diffusion of the pair of substitutional C and a vacancy on Si sites along the (110) twin boundary in MnP-type NiSi | r²SCAN (remark: not checked against measurements) | defect segregation energy with respect to bulk NiSi (negative = bound): -1.69 eV